Computed values

* 3C-SiC in F-43m, B on C's site next to interstitial H, 3C polytype, charge +1, spin 1/2, about C2v symmetry, nucleus: Si with 1 H at 1.72 Å, 3 C at 1.84 to 1.89 Å and 1 B at 2.03 Å, 2.03 Å from the atom with the most spin, mean of 2 alike: DD-PBE0 on HSE06 geometries (remark: probably depends on the cell's size; the isotropic part lacks core polarization) ²⁹Si a$_{iso}$ 11.4 MHz, anisotropic HF interaction constant b for ²⁹Si (defined by A∥ = a + 2b) -0.43 MHz